Simulation summary

compound	symmetry	case	functional	remark	work function φ [eV]
Ag4Cu	Pmmm	(110) surface, 9.1 Å film	r²SCAN	-	4.4
La3Rh2In3	P-62m	(10-10) surface, 6.6 Å film	HSE06	-	3.0
ZrAg2	I4/mmm	(100) surface, 8.8 Å film	HSE06	-	3.9
Mo2VS3Se3	Cm	sheet, 2 layers	SCAN+rVV10	doubtful	5.6